Simulation summary

With harmonic transition-state theory on RPBE//rev-vdW-DF2, we obtain for HCOOH* + F* → HCOO* + HF* on Mo(110) (7.1 F/nm² precoverage) (surface cell area 1.12 nm²) (remark: the layer rearranges into a higher form than its reference, and a lower one may exist; an adsorbed state may be short-lived) a log10 of the reverse rate constant in s⁻¹ at 300 °C, per site at unit coverages of 11.2.
With harmonic transition-state theory on rev-vdW-DF2, we obtain for MoCl2* → MoCl* + Cl* on the Si-terminated (10-11) surface of hexagonal MoSi2 (remark: this method missed its lab check on barriers; the barrier may be too low, as DFT didn't follow the whole path; the barrier may be far too high, as the path may not begin at the reactant's lowest pose; the path may not begin at the reactant's pose) a log10 of the reverse rate constant in s⁻¹ at 300 °C, per site at unit coverages of 6.1.
Calculations on the reaction Si3H8* → SiH3SiHSiH3* + H* on Si-terminated CoSi2(111) precovered with 6.3 CH2CHCH2 per nm² (surface cell area 1.12 nm²) with harmonic transition-state theory on optB88-vdW//rev-vdW-DF2 (remark: the same calculation in rev-vdW-DF2 missed its lab check on clean surfaces' barriers; the surface itself rearranges; an adsorbed state may be short-lived; the search may have missed a lower arrangement of the layer; the barrier may be too low, as DFT didn't follow the whole path) yield a log10 of the reverse rate constant in s⁻¹ at 300 °C, per site at unit coverages of 3.5.
Calculations on Al(CH3)3* + RhCl(PF3)2* -> Al(CH3)3Cl* + Rh(PF3)2* on Al/Rh-terminated RhAl (110) with harmonic transition-state theory on RPBE//rev-vdW-DF2 (remark: a pose with a barely broken bond is lower; only an estimate, as no saddle converged) yield a log10 of the reverse rate constant in s⁻¹ at 300 °C, per site at unit coverages of 5.2.